We ran HSE06 on a sulfur–vacancy defect pair (S(O)–Va(Hf)) in m-HfO2 (charge -1, spin 1/2, on the O site with 3 Hf at a mean 2.08 Å, about C1 symmetry, nucleus: S with 1 O at 1.61 Å and 2 Hf at 2.77 to 3.30 Å, part of the defect and with the most spin) (remark: this charge is never the stable one; the isotropic part lacks core polarization) and found that its ³³S HFC tensor principal component (smallest in magnitude) is -33.4 MHz, its intermediate-magnitude principal value of the ³³S hyperfine tensor is -37.9 MHz and its ³³S principal hyperfine coupling constant of largest magnitude is 182 MHz.